Task: estimate the rev-vdW-DF2 result for the band of the bend of OH bonded to Si (mixed with the antisymmetric Si-O stretch of O bonded to two Si; the lower in wavenumber of 2 such; one mode per cell) at the reacting site before the step O-H* + O-SiMe2(NMe2)* → (O)2SiMe2* + HNMe2 (earlier: SiMe2(NMe2)2 binds at O-H and loses NMe2 as HNMe2) on amorphous SiO2 with a surface OH density of 4.1 nm⁻² (1.5 nm² per periodic cell) (remark: not checked against measurements; one small patch, and a learned potential made the glass).
Answer: infrared band strength per cell for out-of-plane polarisation 52 km/mol